Computed values

Calculations on Sc2ZrN3 [I4/mmm] with r2SCAN yield a density of 5.332 g/cm³, a mean distance to the nearest neighbour of 2.238 Å, a lattice constant a of 3.204 Å, a lattice constant c of 13.54 Å and a mean distance from the Zr site to its 6 nearest neighbours of 2.261 Å.